Calculated properties

| Crystal | Symmetry | Case | Method | Cleavage energy [J/m^2] |
|---|---|---|---|---|
| NbWSe4 | C2/m | sheet, 1 layer | PBE+D3(BJ) | 0.61 |